- SnGa2Pt3 (space group #11): r2SCAN mean Bader basin volume (Pt) 21.6 Å³, mean Bader basin volume (Ga) 12.7 Å³, mean Bader basin volume (Sn) 18.5 Å³
- NaAmNb4O12 (space group I4/mmm): r2SCAN shifted to the HSE06 gap refractive index at long wavelengths 2.18, electronic permittivity 4.75, refractive index at 589 nm 2.27, birefringence at long wavelengths 0.021, birefringence at 589 nm 0.006, onset of direct absorption at 1 per μm 2.53 eV
- BiSn2Mg4 (space group #11): r2SCAN states at Fermi level with spin-orbit coupling 0.40 per eV per atom
- ReDy2B6 (space group #55): r2SCAN mean Bader charge (Dy) 1.61 e, mean Bader charge (Re) 0.25 e, mean Bader charge (B) -0.58 e
- cubic Cu3B7O13Cl: r2SCAN+U mean Bader charge (Cu) 1.32 e, mean Bader charge (B) 2.43 e, mean Bader charge (O) -1.56 e, mean Bader charge (Cl) -0.75 e
- CuC2NH2Br (space group #2): r2SCAN + spin-orbit coupling r2SCAN gap with the coupling 1.02 eV
- RuW3Ta6 (space group #11): r2SCAN electrons per atom (filled shells, Ta 5d) 4.0, band centre from the Fermi level (filled shells, Ta 5d) -2.22 eV, electrons per atom (filled shells, W 5d) 5.0, band centre from the Fermi level (filled shells, W 5d) -2.14 eV, electrons per atom (filled shells, Ru 4d) 7.3, band centre from the Fermi level (filled shells, Ru 4d) -2.96 eV
- RbMnVI6 (space group C2): r2SCAN+U+rVV10 shifted to the HSE06 gap refractive index at long wavelengths 2.06, electronic permittivity 4.23, refractive index at 589 nm 2.09, birefringence at long wavelengths 0.096, birefringence at 589 nm 0.199, onset of direct absorption at 1 per μm 1.76 eV